Task: estimate the r²SCAN with HSE06 band edges result for La-site Mg (Mg_La) in HLaPo (P6̄m2, no. 187) (Δμ at the growth limit of lowest defect ΔH_f).
Answer: formation energy in the +3 charge state with the Fermi level at the valence band maximum 2.04 eV, formation energy in the +1 charge state with the Fermi level at the valence band maximum 1.39 eV and formation energy in the -1 charge state with the Fermi level at the valence band maximum 3.62 eV

Q: What does hybrid DFT (HSE06) give for Cd-site In (In_Cd) in AsCd₂P₃Sn₂ (C2, no. 5)?
A: The transition level ε(+/0) measured from the VBM is 0.97 eV and the transition level ε(+/0) measured down from the CBM is 0.00 eV.

Q: What does DFT (r2SCAN) give for the (001) surface plane of Co₄GeMn₃ (I4/mmm, no. 139) (top layer MnGe, then 2 Co and, on the other side, top layer 2 Co, then 2 Mn)?
A: The averaged surface energy E_surf is 2.00 J m-2 and the mean tensile surface stress averaged over in-plane directions is 2.3 N/m.

Q: What does DFT (r2SCAN) give for the (010) surface plane of Ag₂GeS₃ (Cc, no. 9) (top layer S, then GeS)?
A: The calculated E_g,surf is 0.88 eV.